Relaxed structures from a DFT study of TaCl5 adsorbed on bare Ti(0001)

They can include metastable forms and reference structures, such as a clean host or a free molecule. Learned potentials proposed many of the starting structures, and made any amorphous part.

A slab (Cl5TaTi64, net moment 7.8 μB), relaxed in r2SCAN+rVV10 with the first 32 atoms held:
70
Lattice="11.7103 0 0 -5.8552 10.1414 0 0 0 28" pbc="T T F"
Ti 0 1.69 5
Ti 2.928 1.69 5
Ti 5.855 1.69 5
Ti 8.783 1.69 5
Ti -1.464 4.226 5
Ti 1.464 4.226 5
Ti 4.391 4.226 5
Ti 7.319 4.226 5
Ti -2.928 6.761 5
Ti 0 6.761 5
Ti 2.928 6.761 5
Ti 5.855 6.761 5
Ti -4.391 9.296 5
Ti -1.464 9.296 5
Ti 1.464 9.296 5
Ti 4.391 9.296 5
Ti 1.464 0.845 7.313
Ti 4.391 0.845 7.313
Ti 7.319 0.845 7.313
Ti 10.246 0.845 7.313
Ti 0 3.381 7.313
Ti 2.928 3.381 7.313
Ti 5.855 3.381 7.313
Ti 8.783 3.381 7.313
Ti -1.464 5.916 7.313
Ti 1.464 5.916 7.313
Ti 4.391 5.916 7.313
Ti 7.319 5.916 7.313
Ti -2.928 8.451 7.313
Ti 0 8.451 7.313
Ti 2.928 8.451 7.313
Ti 5.855 8.451 7.313
Ti 3.05 6.82 9.602
Ti -0.055 1.711 9.711
Ti 1.487 4.103 9.682
Ti 7.281 4.209 9.736
Ti -0.106 6.83 9.728
Ti -4.402 9.266 9.734
Ti 2.957 1.716 9.774
Ti 5.868 1.695 9.752
Ti 8.785 1.653 9.762
Ti -1.396 4.307 9.804
Ti 4.314 4.251 9.801
Ti -2.916 6.689 9.77
Ti 5.863 6.748 9.814
Ti 1.426 9.223 9.784
Ti -1.428 9.299 9.804
Ti 4.417 9.344 9.776
Ti 1.556 5.908 11.625
Ti 1.436 0.835 11.857
Ti 4.387 0.865 11.948
Ti 8.788 3.394 11.896
Ti -2.96 8.421 11.899
Ti 2.937 8.415 11.949
Ti 7.294 0.824 11.978
Ti 10.274 0.895 11.961
Ti 0.026 3.333 11.968
Ti 5.811 3.39 11.951
Ti 4.305 5.897 12.012
Ti 7.349 5.867 11.952
Ti 5.848 8.457 12.02
Ti 2.901 3.38 12.126
Ti -1.429 5.991 12.135
Ti 0.044 8.394 12.192
Cl 1.291 4.327 13.881
Cl 4.399 7.486 13.896
Ta 1.802 6.871 14.009
Cl 1.66 9.403 13.974
Cl -0.698 7.032 14.306
Cl 2.195 6.753 16.359

A slab (Cl5TaTi64, net moment 5.9 μB), relaxed in r2SCAN+rVV10 with the first 32 atoms held:
70
Lattice="11.7103 0 0 -5.8552 10.1414 0 0 0 28" pbc="T T F"
Ti 0 1.69 5
Ti 2.928 1.69 5
Ti 5.855 1.69 5
Ti 8.783 1.69 5
Ti -1.464 4.226 5
Ti 1.464 4.226 5
Ti 4.391 4.226 5
Ti 7.319 4.226 5
Ti -2.928 6.761 5
Ti 0 6.761 5
Ti 2.928 6.761 5
Ti 5.855 6.761 5
Ti -4.391 9.296 5
Ti -1.464 9.296 5
Ti 1.464 9.296 5
Ti 4.391 9.296 5
Ti 1.464 0.845 7.313
Ti 4.391 0.845 7.313
Ti 7.319 0.845 7.313
Ti 10.246 0.845 7.313
Ti 0 3.381 7.313
Ti 2.928 3.381 7.313
Ti 5.855 3.381 7.313
Ti 8.783 3.381 7.313
Ti -1.464 5.916 7.313
Ti 1.464 5.916 7.313
Ti 4.391 5.916 7.313
Ti 7.319 5.916 7.313
Ti -2.928 8.451 7.313
Ti 0 8.451 7.313
Ti 2.928 8.451 7.313
Ti 5.855 8.451 7.313
Ti -0.18 1.794 9.563
Ti 3.092 1.789 9.642
Ti -4.395 9.105 9.642
Ti 7.336 4.215 9.692
Ti 0.016 6.74 9.71
Ti 2.92 6.765 9.708
Ti 1.489 9.293 9.709
Ti 5.837 1.586 9.832
Ti 8.758 1.629 9.758
Ti 1.477 4.092 9.815
Ti 4.346 4.249 9.774
Ti -1.423 4.278 9.758
Ti -2.846 6.829 9.832
Ti 5.812 6.789 9.773
Ti -1.605 9.378 9.835
Ti 4.513 9.352 9.815
Ti 1.443 0.858 11.382
Ti -0.023 8.464 11.849
Ti 7.351 0.769 11.947
Ti 5.924 3.399 11.916
Ti 8.824 3.356 11.887
Ti 7.337 5.847 11.915
Ti -1.383 5.926 11.947
Ti 1.484 5.894 11.904
Ti 4.349 5.941 11.887
Ti 2.955 8.445 11.903
Ti 10.405 0.89 12.052
Ti 0.04 3.222 12.051
Ti 2.921 3.325 12.146
Ti 5.9 8.485 12.147
Ti 4.239 0.834 12.277
Ti -2.993 8.588 12.276
Ta 1.138 1.036 13.759
Cl 4.686 2.754 13.883
Cl 7.277 7.242 13.883
Cl 1.439 3.426 14.207
Cl 5.075 9.72 14.209
Cl -2.567 9.932 14.433

A slab (Cl5TaTi64, net moment 9.7 μB), relaxed in rev-vdW-DF2 with the first 32 atoms held:
70
Lattice="11.6682 0 0 -5.8341 10.1049 0 0 0 27.8992" pbc="T T F"
Ti 0 1.684 4.982
Ti 2.917 1.684 4.982
Ti 5.834 1.684 4.982
Ti 8.751 1.684 4.982
Ti -1.459 4.211 4.982
Ti 1.459 4.211 4.982
Ti 4.375 4.211 4.982
Ti 7.293 4.211 4.982
Ti -2.917 6.737 4.982
Ti 0 6.737 4.982
Ti 2.917 6.737 4.982
Ti 5.834 6.737 4.982
Ti -4.375 9.262 4.982
Ti -1.459 9.262 4.982
Ti 1.459 9.262 4.982
Ti 4.375 9.262 4.982
Ti 1.459 0.842 7.287
Ti 4.375 0.842 7.287
Ti 7.293 0.842 7.287
Ti 10.209 0.842 7.287
Ti 0 3.369 7.287
Ti 2.918 3.369 7.287
Ti 5.834 3.369 7.287
Ti 8.751 3.369 7.287
Ti -1.459 5.895 7.287
Ti 1.459 5.895 7.287
Ti 4.375 5.895 7.287
Ti 7.293 5.895 7.287
Ti -2.917 8.421 7.287
Ti 0 8.421 7.287
Ti 2.918 8.421 7.287
Ti 5.834 8.421 7.287
Ti 3.041 1.714 9.649
Ti -0.108 1.784 9.573
Ti 4.311 4.263 9.599
Ti -0.007 6.754 9.647
Ti -4.37 9.147 9.565
Ti 5.818 1.603 9.654
Ti 8.708 1.66 9.688
Ti -1.415 4.229 9.661
Ti 7.363 4.227 9.672
Ti 5.833 6.638 9.675
Ti -2.923 6.799 9.745
Ti 2.986 6.787 9.692
Ti 1.498 9.244 9.658
Ti -1.538 9.284 9.723
Ti 4.423 9.313 9.695
Ti 1.43 4.1 9.779
Ti 1.374 0.951 11.522
Ti 5.818 3.377 11.718
Ti 7.253 0.827 11.812
Ti 8.817 3.365 11.846
Ti -1.428 5.879 11.812
Ti 1.479 5.961 11.789
Ti 0.03 8.445 11.811
Ti 10.297 0.866 11.918
Ti 3.035 3.41 11.891
Ti 4.38 5.835 11.852
Ti 7.333 5.863 11.92
Ti 5.863 8.357 11.856
Ti 2.945 8.47 11.921
Ti -0.075 3.373 12.006
Ti -2.972 8.595 12.048
Ti 4.438 0.856 12.054
Cl 1.627 2.438 13.692
Cl 4.441 9.359 13.809
Cl 7.197 7.468 13.859
Ta -4.677 9.977 13.881
Cl -2.153 9.895 14.175
Cl 0.826 0.065 16.24

A slab (Cl5TaTi64, net moment 2.8 μB), relaxed in vdW-DF2 with the first 32 atoms held:
70
Lattice="11.8977 0 0 -5.9488 10.3037 0 0 0 28.448" pbc="T T F"
Ti 0 1.717 5.08
Ti 2.975 1.717 5.08
Ti 5.949 1.717 5.08
Ti 8.924 1.717 5.08
Ti -1.487 4.294 5.08
Ti 1.487 4.294 5.08
Ti 4.461 4.294 5.08
Ti 7.436 4.294 5.08
Ti -2.975 6.869 5.08
Ti 0 6.869 5.08
Ti 2.975 6.869 5.08
Ti 5.949 6.869 5.08
Ti -4.461 9.445 5.08
Ti -1.487 9.445 5.08
Ti 1.487 9.445 5.08
Ti 4.461 9.445 5.08
Ti 1.487 0.859 7.43
Ti 4.461 0.859 7.43
Ti 7.436 0.859 7.43
Ti 10.41 0.859 7.43
Ti 0 3.435 7.43
Ti 2.975 3.435 7.43
Ti 5.949 3.435 7.43
Ti 8.924 3.435 7.43
Ti -1.487 6.011 7.43
Ti 1.487 6.011 7.43
Ti 4.461 6.011 7.43
Ti 7.436 6.011 7.43
Ti -2.975 8.586 7.43
Ti 0 8.586 7.43
Ti 2.975 8.586 7.43
Ti 5.949 8.586 7.43
Ti -0.137 1.788 9.718
Ti 3.098 1.814 9.721
Ti -1.548 4.332 9.792
Ti 7.406 4.286 9.812
Ti 0.03 6.8 9.811
Ti 2.934 6.873 9.839
Ti -4.442 9.326 9.794
Ti 5.975 1.683 9.888
Ti 8.927 1.656 9.934
Ti 1.49 4.27 9.904
Ti 4.464 4.331 9.854
Ti -2.925 6.963 9.925
Ti 5.909 6.953 9.91
Ti -1.549 9.522 9.955
Ti 1.512 9.491 9.955
Ti 4.557 9.517 9.96
Ti 1.518 0.872 11.683
Ti 8.882 3.457 12.031
Ti -1.452 5.984 12.004
Ti 4.442 6.024 12.031
Ti -0.074 3.397 12.061
Ti 2.967 3.389 12.138
Ti 5.927 3.428 12.06
Ti 7.437 5.92 12.052
Ti 1.523 6.009 12.146
Ti -0.027 8.436 12.061
Ti 3.035 8.509 12.112
Ti 7.412 0.923 12.189
Ti 4.281 0.993 12.236
Ti 6.021 8.66 12.233
Ti 10.647 0.973 12.298
Ti -2.887 8.668 12.305
Cl 7.509 7.475 14.008
Cl 2.987 10.276 13.983
Ta 1.208 1.594 14.08
Cl 1.4 4.129 14.15
Cl -1.047 9.618 14.051
Cl 0.989 0.036 15.835

A slab (Cl5TaTi64, net moment 10 μB), relaxed in rev-vdW-DF2 with the first 32 atoms held:
70
Lattice="11.6682 0 0 -5.8341 10.1049 0 0 0 27.8992" pbc="T T F"
Ti 0 1.684 4.982
Ti 2.917 1.684 4.982
Ti 5.834 1.684 4.982
Ti 8.751 1.684 4.982
Ti -1.459 4.211 4.982
Ti 1.459 4.211 4.982
Ti 4.375 4.211 4.982
Ti 7.293 4.211 4.982
Ti -2.917 6.737 4.982
Ti 0 6.737 4.982
Ti 2.917 6.737 4.982
Ti 5.834 6.737 4.982
Ti -4.375 9.262 4.982
Ti -1.459 9.262 4.982
Ti 1.459 9.262 4.982
Ti 4.375 9.262 4.982
Ti 1.459 0.842 7.287
Ti 4.375 0.842 7.287
Ti 7.293 0.842 7.287
Ti 10.209 0.842 7.287
Ti 0 3.369 7.287
Ti 2.918 3.369 7.287
Ti 5.834 3.369 7.287
Ti 8.751 3.369 7.287
Ti -1.459 5.895 7.287
Ti 1.459 5.895 7.287
Ti 4.375 5.895 7.287
Ti 7.293 5.895 7.287
Ti -2.917 8.421 7.287
Ti 0 8.421 7.287
Ti 2.918 8.421 7.287
Ti 5.834 8.421 7.287
Ti -0.207 1.803 9.504
Ti 3.067 1.793 9.548
Ti -4.395 9.079 9.549
Ti 7.325 4.191 9.597
Ti -0.001 6.722 9.649
Ti 1.47 9.271 9.648
Ti 5.787 1.571 9.745
Ti 8.687 1.625 9.67
Ti 1.466 4.092 9.743
Ti 4.333 4.246 9.697
Ti -1.44 4.295 9.67
Ti 2.914 6.738 9.658
Ti -2.842 6.834 9.745
Ti 5.782 6.757 9.697
Ti 4.482 9.316 9.743
Ti -1.618 9.355 9.757
Ti 1.444 0.851 11.308
Ti 7.312 0.793 11.85
Ti 8.805 3.337 11.807
Ti 5.945 3.38 11.806
Ti 7.338 5.792 11.805
Ti -1.407 5.901 11.85
Ti 1.471 5.884 11.818
Ti 4.362 5.902 11.823
Ti -0.046 8.447 11.764
Ti 2.932 8.415 11.817
Ti 10.329 0.893 11.966
Ti 0.015 3.24 11.965
Ti 2.914 3.301 12.038
Ti 5.89 8.457 12.039
Ti 4.221 0.822 12.189
Ti -2.976 8.563 12.189
Ta 1.122 1.04 13.693
Cl 4.717 2.759 13.781
Cl 7.26 7.166 13.78
Cl 1.447 3.439 14.089
Cl 5.042 9.661 14.091
Cl -2.566 9.901 14.316

A slab (Cl5TaTi64, net moment 2.4 μB), relaxed in vdW-DF2 with the first 32 atoms held:
70
Lattice="11.8977 0 0 -5.9488 10.3037 0 0 0 28.448" pbc="T T F"
Ti 0 1.717 5.08
Ti 2.975 1.717 5.08
Ti 5.949 1.717 5.08
Ti 8.924 1.717 5.08
Ti -1.487 4.294 5.08
Ti 1.487 4.294 5.08
Ti 4.461 4.294 5.08
Ti 7.436 4.294 5.08
Ti -2.975 6.869 5.08
Ti 0 6.869 5.08
Ti 2.975 6.869 5.08
Ti 5.949 6.869 5.08
Ti -4.461 9.445 5.08
Ti -1.487 9.445 5.08
Ti 1.487 9.445 5.08
Ti 4.461 9.445 5.08
Ti 1.487 0.859 7.43
Ti 4.461 0.859 7.43
Ti 7.436 0.859 7.43
Ti 10.41 0.859 7.43
Ti 0 3.435 7.43
Ti 2.975 3.435 7.43
Ti 5.949 3.435 7.43
Ti 8.924 3.435 7.43
Ti -1.487 6.011 7.43
Ti 1.487 6.011 7.43
Ti 4.461 6.011 7.43
Ti 7.436 6.011 7.43
Ti -2.975 8.586 7.43
Ti 0 8.586 7.43
Ti 2.975 8.586 7.43
Ti 5.949 8.586 7.43
Ti -0.195 1.83 9.702
Ti 3.115 1.821 9.756
Ti 7.472 4.272 9.79
Ti -0.003 6.858 9.827
Ti 2.968 6.872 9.821
Ti -4.481 9.272 9.757
Ti 1.495 9.453 9.826
Ti 5.895 1.615 9.94
Ti 8.871 1.659 9.857
Ti 1.499 4.179 9.938
Ti 4.426 4.309 9.894
Ti -1.464 4.367 9.857
Ti 5.917 6.893 9.894
Ti -2.912 6.967 9.939
Ti -1.646 9.536 9.947
Ti 4.566 9.492 9.938
Ti 1.478 0.865 11.597
Ti 8.98 3.402 12.037
Ti 1.499 6.021 12.03
Ti 4.431 6.029 12.025
Ti -0.048 8.614 11.993
Ti 2.971 8.571 12.029
Ti 7.455 0.807 12.065
Ti 6.077 3.451 12.051
Ti 7.485 5.891 12.051
Ti -1.434 6.02 12.065
Ti 10.526 0.912 12.195
Ti 0.01 3.309 12.193
Ti 2.966 3.405 12.278
Ti 5.969 8.608 12.279
Ti 4.334 0.817 12.428
Ti -3.001 8.714 12.428
Ta 1.084 1.096 14.036
Cl 4.823 2.822 14.076
Cl 7.401 7.291 14.075
Cl 1.474 3.529 14.444
Cl 5.123 9.841 14.446
Cl -2.618 10.095 14.658

A slab (Ti64, net moment 4.7 μB), relaxed in r2SCAN+rVV10 with the first 32 atoms held:
64
Lattice="11.7103 0 0 -5.8552 10.1414 0 0 0 24" pbc="T T F"
Ti 0 1.69 5
Ti 2.928 1.69 5
Ti 5.855 1.69 5
Ti 8.783 1.69 5
Ti -1.464 4.226 5
Ti 1.464 4.226 5
Ti 4.391 4.226 5
Ti 7.319 4.226 5
Ti -2.928 6.761 5
Ti 0 6.761 5
Ti 2.928 6.761 5
Ti 5.855 6.761 5
Ti -4.391 9.296 5
Ti -1.464 9.296 5
Ti 1.464 9.296 5
Ti 4.391 9.296 5
Ti 1.464 0.845 7.313
Ti 4.391 0.845 7.313
Ti 7.319 0.845 7.313
Ti 10.246 0.845 7.313
Ti 0 3.381 7.313
Ti 2.928 3.381 7.313
Ti 5.855 3.381 7.313
Ti 8.783 3.381 7.313
Ti -1.464 5.916 7.313
Ti 1.464 5.916 7.313
Ti 4.391 5.916 7.313
Ti 7.319 5.916 7.313
Ti -2.928 8.451 7.313
Ti 0 8.451 7.313
Ti 2.928 8.451 7.313
Ti 5.855 8.451 7.313
Ti -0.057 1.723 9.73
Ti 2.986 1.72 9.736
Ti -4.388 9.231 9.737
Ti 5.858 1.668 9.777
Ti 8.778 1.671 9.774
Ti -1.449 4.239 9.774
Ti 1.464 4.178 9.764
Ti 4.379 4.242 9.776
Ti 7.322 4.224 9.786
Ti -2.907 6.769 9.777
Ti -0.004 6.754 9.762
Ti 2.943 6.752 9.762
Ti 5.835 6.764 9.775
Ti -1.499 9.317 9.763
Ti 1.467 9.303 9.762
Ti 4.432 9.319 9.764
Ti 1.453 0.853 11.785
Ti 1.467 5.894 11.938
Ti -0.016 8.46 11.936
Ti 2.947 8.459 11.937
Ti 4.385 0.824 11.988
Ti 10.247 0.828 11.986
Ti 7.318 0.86 11.98
Ti 0.015 3.39 11.985
Ti 2.916 3.389 11.986
Ti 5.83 3.365 11.959
Ti 8.809 3.365 11.959
Ti -1.477 5.909 11.979
Ti 4.408 5.907 11.984
Ti 7.32 5.946 11.958
Ti -2.913 8.467 11.988
Ti 5.842 8.458 11.987
